At the GGA-PBE level, VTaO₄ (R3̄m, No. 166) shows a volumetric mass density of 8.203 g cm⁻³, a mean nearest-neighbour distance of 2.079 angstrom, a cell length a of 3.552 angstrom, a unit-cell edge length c of 16.45 angstrom and an average of the 8 shortest interatomic distances from the V site of 2.171 angstrom. According to GGA-PBE, RbScCuN₂ (P4̄m2, No. 115) (+3.6% shear strain between [100] and [001]) has a calculated bandgap of 0.00 eV. At the MACE-MPA-0 (machine-learned potential) level, MnS2 (Pa-3) (-2.25% uniaxial strain along [111]) shows an energy relative to the unstrained structure of 4.028 meV atom⁻¹ and a uniaxial stress σ (positive in tension) of -4.177 GPa. According to PBE+D3(BJ), WHfS4 (R3m) (on the lattice of WMoS4) has a mean nearest-neighbour distance of 2.435 angstrom and an average of the 6 shortest interatomic distances from the Hf site of 2.468 angstrom.